Simulation summary

Task: estimate the r2SCAN+rVV10 result for C₉H₁₈O₅ (space group No. 4).
Answer: mean C Bader volume 7.0 Å³, mean H Bader volume 5.0 Å³ and mean O Bader volume 14.7 Å³

Q: What does r2SCAN meta-GGA give for FeNiPt4 (space group Cmmm)?
A: The mean Fe Bader volume is 9.2 Å³, the mean Ni Bader volume is 10.0 Å³ and the mean Pt Bader volume is 16.4 Å³.

Q: What does r2SCAN meta-GGA give for Sr₆Cu(CN₂)₂N₃ (space group No. 14)?
A: The mean Sr Bader volume is 18.5 Å³, the mean Cu Bader volume is 21.6 Å³, the mean C Bader volume is 6.3 Å³ and the mean N Bader volume is 19.0 Å³.

Task: estimate the r2SCAN meta-GGA result for Mg₂Pd₈As (space group No. 71).
Answer: mean Mg Bader volume 5.4 Å³, mean Pd Bader volume 18.4 Å³ and mean As Bader volume 13.7 Å³

Task: estimate the r2SCAN meta-GGA result for Ni4PtGa (space group Imma).
Answer: mean Ni Bader volume 10.9 Å³, mean Pt Bader volume 16.4 Å³ and mean Ga Bader volume 11.6 Å³

Q: What does r2SCAN meta-GGA give for Y₁₀In₃Sn₃ (space group No. 189)?
A: The mean Y Bader volume is 20.8 Å³, the mean In Bader volume is 42.6 Å³ and the mean Sn Bader volume is 43.4 Å³.

Q: What does r2SCAN meta-GGA give for PbAcAg₂F₈ (space group No. 2)?
A: The mean Ag Bader volume is 18.0 Å³, the mean Pb Bader volume is 20.7 Å³, the mean Ac Bader volume is 21.3 Å³ and the mean F Bader volume is 14.7 Å³.

Q: What does r2SCAN+rVV10 give for K₂SrSnTe₄ (space group No. 121)?
A: The mean K Bader volume is 21.9 Å³, the mean Sr Bader volume is 22.2 Å³, the mean Sn Bader volume is 24.5 Å³ and the mean Te Bader volume is 48.9 Å³.

Q: What does r2SCAN+rVV10 give for Rb2U2ZrS6 (space group C2/m)?
A: The mean Rb Bader volume is 28.3 Å³, the mean U Bader volume is 20.8 Å³, the mean Zr Bader volume is 13.3 Å³ and the mean S Bader volume is 32.0 Å³.

Q: What does r2SCAN+rVV10 give for K₂Cu₂Te₅ (space group No. 63)?
A: The mean K Bader volume is 21.0 Å³, the mean Cu Bader volume is 15.2 Å³ and the mean Te Bader volume is 37.7 Å³.

Task: estimate the r2SCAN meta-GGA result for rock-salt lutetium monosulfide.
Answer: mean Lu Bader volume 14.1 Å³ and mean S Bader volume 24.4 Å³

Q: What does r2SCAN+rVV10 give for RbKSnSeS₂ (space group No. 2)?
A: The mean Rb Bader volume is 29.4 Å³, the mean K Bader volume is 22.3 Å³, the mean Sn Bader volume is 19.6 Å³, the mean Se Bader volume is 44.3 Å³ and the mean S Bader volume is 37.7 Å³.

Task: estimate the r2SCAN+U result for Ba₃MgW₂O₉ (space group No. 5).
Answer: mean Ba Bader volume 21.1 Å³, mean Mg Bader volume 4.7 Å³, mean W Bader volume 9.6 Å³ and mean O Bader volume 12.8 Å³

Q: What does r2SCAN meta-GGA give for Ca₂Ni₇InP₃ (space group No. 119)?
A: The mean Ca Bader volume is 12.0 Å³, the mean Ni Bader volume is 13.3 Å³, the mean In Bader volume is 14.9 Å³ and the mean P Bader volume is 17.7 Å³.

Task: estimate the r2SCAN meta-GGA result for ScMg2Au (space group Cmcm).
Answer: mean Sc Bader volume 14.9 Å³, mean Mg Bader volume 9.7 Å³ and mean Au Bader volume 45.1 Å³

Q: What does r2SCAN meta-GGA give for CsCl-type SmCd (space group No. 221)?
A: The mean Sm Bader volume is 22.8 Å³ and the mean Cd Bader volume is 31.7 Å³.

Q: What does r2SCAN+U give for Na₅LiFe₂(CO₃)₂(PO₄)₂ (space group No. 6)?
A: The mean Na Bader volume is 8.3 Å³, the mean Li Bader volume is 3.6 Å³, the mean Fe Bader volume is 10.3 Å³, the mean C Bader volume is 3.5 Å³, the mean P Bader volume is 2.8 Å³ and the mean O Bader volume is 15.8 Å³.

Task: estimate the r2SCAN meta-GGA result for Sc2PtGe (space group P21/m).
Answer: mean Sc Bader volume 11.2 Å³, mean Pt Bader volume 28.5 Å³ and mean Ge Bader volume 25.5 Å³

Q: What does r2SCAN+U give for YFeO₄ (space group No. 141)?
A: The mean Y Bader volume is 11.8 Å³, the mean Fe Bader volume is 8.4 Å³ and the mean O Bader volume is 14.7 Å³.

Q: What does r2SCAN+rVV10 give for C₁₄H₁₂Cl₂N₂O (space group No. 2)?
A: The mean C Bader volume is 9.6 Å³, the mean H Bader volume is 6.3 Å³, the mean O Bader volume is 18.1 Å³, the mean N Bader volume is 12.8 Å³ and the mean Cl Bader volume is 30.7 Å³.

Q: What does r2SCAN meta-GGA give for V₉Ga₂Sn (space group No. 47)?
A: The mean V Bader volume is 12.7 Å³, the mean Ga Bader volume is 17.8 Å³ and the mean Sn Bader volume is 22.0 Å³.

Task: estimate the r2SCAN meta-GGA result for Ba₇Sn₃N₂ (space group No. 65).
Answer: mean Ba Bader volume 29.8 Å³, mean Sn Bader volume 53.3 Å³ and mean N Bader volume 19.7 Å³

Task: estimate the r2SCAN+U+rVV10 result for K2MoBr4F2 (space group Fmmm).
Answer: mean K Bader volume 21.5 Å³, mean Mo Bader volume 12.5 Å³, mean Br Bader volume 36.5 Å³ and mean F Bader volume 17.7 Å³

Q: What does r2SCAN meta-GGA give for Y₄As₃S (space group No. 139)?
A: The mean Y Bader volume is 15.5 Å³, the mean As Bader volume is 33.2 Å³ and the mean S Bader volume is 28.9 Å³.